Calculated properties

- the gas-phase reaction MnI2 → MnI + I: PBE0-D3(BJ) Mn-I distance to the leaving ligand in the reactant 2.519 Å, total Wiberg-Mayer bond order to the leaving ligand 0.67, relaxed force constant of the bond that breaks 157 N/m, Bader charge on the leaving ligand in the reactant -0.57 e, electronic dissociation energy to unrelaxed fragments 344 kJ/mol